1. amorphous InGaZnO_x (In/Ga/Zn molar ratio 2/3/1), O atom (neighbours Ga at 1.84 Å (which has 4 O), In at 2.02 Å (4 O), In at 2.08 Å (5 O); 2.44 Å from the defect) at an O vacancy holding one H (charge +1; as H on metal; the missing O was bonded to 3 In and 1 Ga; nearest metals In at 2.3 Å, In at 2.4 Å, Ga at 2.4 Å, In at 2.5 Å and Ga at 2.8 Å): r²SCAN ΔSCF (remark: not checked against measurements; a learned potential made the glass; without the cell's charged background, about 0.2 eV higher per unit of positive charge) core-level O 1s binding-energy shift (relative to its element's mean in the defect-free film) 0.52 eV
2. amorphous In-Ga-Zn oxide (In:Ga:Zn = 4:1:1), O atom (of those within 4 Å) whose 1s level changes most at an O vacancy (charge +2): HSE06 ΔSCF on r²SCAN geometries (remark: not checked against measurements; a learned potential made the glass; without the cell's charged background, about 0.2 eV higher per unit of positive charge; some sites include a lasting rearrangement of the glass) core-level O 1s binding-energy shift (relative to its element's mean in the defect-free film, mean over the 6 sites where it's bonded to 4 In) 0.32 eV, core-level O 1s binding-energy shift (relative to its element's mean in the defect-free film, mean over the 4 sites where it's bonded to 1 In, 1 Ga and 1 Zn) 0.23 eV
3. amorphous ZrO2 on amorphous Al2O3, O atom (bonded to 4 Zr at 2.15 to 2.33 Å; 2.3 Å from the defect's centre; 5.9 Å into the amorphous ZrO2 from the interface) at an O vacancy (charge 0; 5.7 Å into the amorphous ZrO2 from the interface) in a stack: HSE06 ΔSCF (remark: atoms' shifts narrowly missed their lab check; one small model of the interface; includes a wider rearrangement of the stack) core-level O 1s binding-energy shift (relative to the same atom without the defect) 0.02 eV
4. amorphous oxide of In and Ga in the atomic ratio 1:5, O atom (of a hydroxyl; neighbours Ga at 1.88 Å (which has 5 O), Ga at 1.88 Å (4 O); H at 0.971 Å; 0.97 Å from the defect) at interstitial H (charge +1; as a hydroxyl; nearest metals Ga at 2.4 Å, Ga at 2.5 Å, Ga at 2.7 Å, Ga at 2.7 Å and In at 3.5 Å): r²SCAN ΔSCF (remark: a learned potential made the glass; includes a lasting rearrangement of the glass; without the cell's charged background, about 0.2 eV higher per unit of positive charge) core-level O 1s binding-energy shift (relative to its element's mean in the defect-free film) 1.98 eV
5. amorphous HfO$_2$ film on amorphous Al$_2$O$_3$, O atom (bonded to 4 Hf at 2.02 to 2.19 Å; 1.9 Å from the defect's centre; 1.6 Å into the amorphous HfO2 from the interface) at an O vacancy (charge +2; 0.5 Å into the amorphous HfO2 from the interface) in a stack: PBEsol ΔSCF on HSE06 geometries (remark: atoms' shifts narrowly missed their lab check; one small model of the interface; includes a wider rearrangement of the stack; atoms move off their sites) core-level O 1s binding-energy shift (relative to the same atom without the defect) 0.72 eV, initial-state part of the O 1s shift (relative to the same atom without the defect) 0.60 eV, final-state (screening) part of the O 1s shift (relative to the same atom without the defect) 0.12 eV
6. amorphous In-Zn oxide (In:Zn = 1:5), O atom (neighbours Zn at 1.99 Å (which has 3 O), Zn at 2.09 Å (5 O), Zn at 2.17 Å (4 O), Zn at 2.21 Å (4 O), In at 2.23 Å (6 O); 2.63 Å from the defect) at an O vacancy holding one H (charge +1; as H on metal; the missing O was bonded to 4 Zn; nearest metals Zn at 1.9 Å, Zn at 1.9 Å, Zn at 2.1 Å, Zn at 2.6 Å and Zn at 3.2 Å): r²SCAN ΔSCF (remark: not checked against measurements; a learned potential made the glass; without the cell's charged background, about 0.2 eV higher per unit of positive charge) core-level O 1s binding-energy shift (relative to its element's mean in the defect-free film) -0.04 eV
7. Hf$_{0.5}$Zr$_{0.5}$O$_2$/SiO$_2$/Si(001), O atom (bonded to 1 H at 0.97 Å, 1 Si at 1.69 Å and 1 Zr at 2.21 Å; bonded to the added H; 0.6 Å into the amorphous SiO2 from the SiO2/Hf0.5Zr0.5O2 interface nearest the channel's lower face) at interstitial H (charge +1; 1.2 Å into the amorphous SiO2 from the SiO2/Hf0.5Zr0.5O2 interface nearest the channel's lower face) in a stack: PBEsol ΔSCF on HSE06 geometries (remark: atoms' shifts narrowly missed their lab check; one small model of the interface; a final state kept from drawing electrons into an empty level; without the defect, a final state kept from drawing electrons into an empty level) core-level O 1s binding-energy shift (relative to the same atom without the defect) 3.08 eV, initial-state part of the O 1s shift (relative to the same atom without the defect) 2.37 eV, final-state (screening) part of the O 1s shift (relative to the same atom without the defect) 0.71 eV
8. amorphous oxide of Ga and Zn in the atomic ratio 2:1, O atom (neighbours Ga at 1.86 Å (which has 4 O), Zn at 1.95 Å (3 O), Zn at 2.10 Å (4 O), Zn at 2.13 Å (4 O); 2.48 Å from the defect) at an O vacancy holding one H (charge +1; as H on metal; the missing O was bonded to 2 Ga and 1 Zn; nearest metals Zn at 1.9 Å, Ga at 2.0 Å, Ga at 2.5 Å, Ga at 3.1 Å and Ga at 3.2 Å): HSE06 ΔSCF on r²SCAN geometries (remark: not checked against measurements; a learned potential made the glass; without the cell's charged background, about 0.2 eV higher per unit of positive charge) core-level O 1s binding-energy shift (relative to its element's mean in the defect-free film) 0.56 eV